At the hybrid DFT (HSE06) level, Sn3Ge5S8 in Cm (Cm-type order, 38% pairs of dissimilar atoms) (remark: doubtful: it includes the strain energy of another functional's geometry) shows a relative energy vs. the Cm ordering with 25% heteroatomic pairs of 0.616 meV per atom.